PET-OMAD-S (machine-learned potential) predicts that chalcopyrite MgSiN2 (space group I-42d) has a volume of 10.6 Å³ per atom.
DFT-r2SCAN predicts that triclinic As₂Cr₂O₇Tl₂ (space group #1) has a magnetization M of 0.46 μB per atom.